{"formula": "WMnPt2", "sg": "P4/mmm", "xc": "r2SCAN meta-GGA", "abs. cross section per particle volume (small sphere in water, 400–700 nm) [μm²/μm³]": 10, "abs. cross section per particle volume (small sphere in water, 700–1350 nm) [μm²/μm³]": 3.6}
{"formula": "Y2B3C2", "sg": "Cmmm", "xc": "r2SCAN meta-GGA", "abs. cross section per particle volume (small sphere in water, 400–700 nm) [μm²/μm³]": 20, "abs. cross section per particle volume (small sphere in water, 700–1350 nm) [μm²/μm³]": 13}
{"formula": "trigonal Al₂CaGe₂", "sg": "P3̄m1", "xc": "r2SCAN meta-GGA", "abs. cross section per particle volume (small sphere in water, 400–700 nm) [μm²/μm³]": 4.3, "abs. cross section per particle volume (small sphere in water, 700–1350 nm) [μm²/μm³]": 0.46}
{"formula": "orthorhombic Mo₅WV₆", "sg": "Immm", "xc": "r2SCAN meta-GGA", "abs. cross section per particle volume (small sphere in water, 400–700 nm) [μm²/μm³]": 10, "abs. cross section per particle volume (small sphere in water, 700–1350 nm) [μm²/μm³]": 4.2}
{"formula": "tetragonal PdMgSc₂", "sg": "P4/mmm", "xc": "r2SCAN meta-GGA", "abs. cross section per particle volume (small sphere in water, 400–700 nm) [μm²/μm³]": 28, "abs. cross section per particle volume (small sphere in water, 700–1350 nm) [μm²/μm³]": 7.5}
{"formula": "orthorhombic SnPt₅Pd₂", "sg": "Pbam", "xc": "r2SCAN meta-GGA", "abs. cross section per particle volume (small sphere in water, 400–700 nm) [μm²/μm³]": 15, "abs. cross section per particle volume (small sphere in water, 700–1350 nm) [μm²/μm³]": 3.2}
{"formula": "YMgSn2", "sg": "P4/mmm", "xc": "r2SCAN meta-GGA", "abs. cross section per particle volume (small sphere in water, 400–700 nm) [μm²/μm³]": 17, "abs. cross section per particle volume (small sphere in water, 700–1350 nm) [μm²/μm³]": 4.2}
{"formula": "hexagonal Al₆ThY", "sg": "P6̄m2", "xc": "r2SCAN meta-GGA", "abs. cross section per particle volume (small sphere in water, 400–700 nm) [μm²/μm³]": 11, "abs. cross section per particle volume (small sphere in water, 700–1350 nm) [μm²/μm³]": 2.9}